| formula | symmetry | system | theory | remark | result |
|---|---|---|---|---|---|
| beta-Si3N4 | P63/m | interstitial B, charge +1 | DFT (PBEsol) | its small supercell probably lowers the symmetry | on-site force constant of B (softest direction) 7.4 eV/Å²; on-site force constant of B (intermediate direction) 22.9 eV/Å²; on-site force constant of B (stiffest direction) 39.7 eV/Å² |
| indium gallium zinc oxide | R3m, rhombohedral | B substituting for Zn, ordered approximant, net defect charge +1 e | DFT (r2SCAN) | - | on-site force constant of B (softest direction) 19.0 eV/Å²; on-site force constant of B (intermediate direction) 19.0 eV/Å²; on-site force constant of B (stiffest direction) 20.4 eV/Å² |
| cubic indium monophosphide | F-43m, no. 216 | point defect B_P, in the q = -2 charge state | DFT (r2SCAN) | - | on-site force constant of B (in any direction) 12.0 eV/Å² |
| B1 magnesium monoxide | - | point defect B_Mg, neutral defect with 1 unpaired electron, boron relaxed off-center | hybrid DFT (HSE06) | - | on-site force constant of B (softest direction) 18.9 eV/Å²; on-site force constant of B (intermediate direction) 18.9 eV/Å²; on-site force constant of B (stiffest direction) 19.5 eV/Å² |
| 3C-SiC | F-43m | B on Si's site, charge -1 | hybrid DFT (HSE06) | - | on-site force constant of B (in any direction) 16.8 eV/Å² |
| zinc-blende aluminium arsenide | - | point defect B_Al, zero net charge | DFT (PBEsol) | - | on-site force constant of B (in any direction) 9.8 eV/Å² |
| wurtzite BeO | P63mc | B on Be's site, charge +1 | DFT (PBEsol) | - | on-site force constant of B (softest direction) 27.5 eV/Å²; on-site force constant of B (intermediate direction) 28.3 eV/Å²; on-site force constant of B (stiffest direction) 28.3 eV/Å² |
| AlSb (aluminium antimonide) | F-43m, no. 216 | point defect B_Al, zero net charge | hybrid DFT (HSE06) | - | on-site force constant of B (in any direction) 8.9 eV/Å² |